* amorphous Si2N2O with 1.7 NH2, 3.4 OH and 3.4 NH per nm², surface O atom (bonded to H and Si, and to Hf of the adsorbate; donating an H bond to O; 1.3 Å below the adsorbate-free surface's top heavy atom) beside intact adsorbed Hf(OMe)4, coverage 0.85 per nm²: r2SCAN+rVV10 (remark: one small patch, and a learned potential made the glass; the surface is metastable, as it has a lower form) interatomic distance between bonded O and H atoms 1.00 Å, interatomic distance between bonded O and Si atoms 1.68 Å, d(O–Hf_ads) 2.24 Å, length of the hydrogen bond donated to oxygen, measured between H and the acceptor 1.53 Å
* a regular As-As bond near the interface of Al2O3 on As-terminated GaAs(001), 1.5 Å into the GaAs from interface 2, the lower As-terminated (001) face of GaAs against Al2O3, total charge 0, reaction: As-As + H2O → As-OH + H-As: r²SCAN (remark: one path at one site in one model; may include a change elsewhere in the stack; more than one step, with one saddle converged; only H's modes are counted, with one too many at the saddle; not checked against measurements) ZPE correction to the forward barrier (H) -0.119 eV, zero-point energy correction to the forward activation energy, with deuterium -0.084 eV, zero-point shift of the backward barrier, protium -0.032 eV, ΔE$_{ZPE}$,rev (D) -0.022 eV, ΔE$_{ZPE}$ (reaction, H) -0.088 eV, zero-point energy contribution to ΔE of reaction, with deuterium -0.062 eV
* Ru substituting for Sc at the coincidence interface of Al3Sc(111) with Ti(0001), one solute atom per 0.87 nm², matched at 1:4 surface cells, rotated by 0°, Ti strained by -1.6% and -1.6%: r²SCAN (remark: not checked against measurements; an idealized interface, with no sites tried inside the Ti; the conductor would break within itself first) ΔE$_{FS}$ of a substitutional solute, bulk Al$_{3}$Sc site to Al$_{3}$Sc fracture surface (negative if bound) -1.22 eV
* gaseous As(iPr)3, name: triisopropylarsine: ωB97M-V//ωB97X-D3(BJ) As 4p weight in the hole orbital created by vertical ionization 64 %, C 2p weight in the hole orbital created by vertical ionization 18 %, As 4s weight in the hole orbital created by vertical ionization 10 %, H 1s weight in the hole orbital created by vertical ionization 6 %, rms radius of the hole orbital for vertical ionization 1.8 Å
* alpha-Al$_{2}$O$_{3}$, C$_{\mathrm{Al}}$–Ca$_{\mathrm{Al}}$ pair, charge +1, spin 1/2, about C1 symmetry, nucleus: Al with 6 O at 1.84 to 1.97 Å, 3.85 Å from the atom with the most spin: HSE (remark: a lower, rearranged state exists; the sign means little, as η is near 1) ²⁷Al quadrupolar coupling constant 2.00 MHz, η$_{Q}$ 0.91
* CH$_{3}$O–H bond-breaking step CH$_{3}$OH* → CH$_{3}$O* + H* on Al-terminated D023-ZrAl$_{3}$(110): RPBE//rev-vdW-DF2 (remark: not checked against measurements) reaction energy E$_{rxn}$, non-interacting separate adsorbates -1.14 eV
* Cl/Si(100) at a coverage of 10.2 atoms/nm² (starting from the clean p(2×2) buckled-dimer surface), one impact of a neutral 15 eV Ar atom, 0° incidence, aimed 0.1 Å from the midpoint of the widest opening between the uppermost atoms, line of flight 0.29 Å from a Cl atom lying 1.1 Å beneath the top and 0.60 Å from a Si atom lying 3.0 Å beneath the top, T$_{slab}$ = 0 K, at the force maximum on the projectile: PBEsol on r2SCAN geometries (remark: not checked against measurements; one trajectory, not a mean) potential energy referenced to the undisturbed surface and a distant projectile 7.60 eV
* Ge(111) surface with each topmost Ge atom bonded to one H atom, etch step (*Ge)GeH2(OH) + HCl(g) → *GeH + GeH2Cl(OH)(g) (HCl breaking the last Ge-Ge back bond), lateral cell size: 1.25 nm²: HSE06-D3(BJ)//r2SCAN+rVV10 (remark: its k-points omit Γ, so the gap may be too wide) computed electronic band gap of the thin slab prior to the step, with surface states included 1.82 eV, E$_{HOMO}$ − E$_{vac}$ of the slab before reaction -5.07 eV, pre-reaction lowest unoccupied energy level of the slab with respect to vacuum -3.25 eV, computed HOMO–LUMO gap of the thin slab at the transition state, including surface states 1.82 eV, computed HOMO–LUMO gap of the thin slab after the step (including surface states, any gaseous product removed) 1.82 eV, top of the slab's occupied states relative to vacuum at the end of the step, with any evolved gas removed -4.87 eV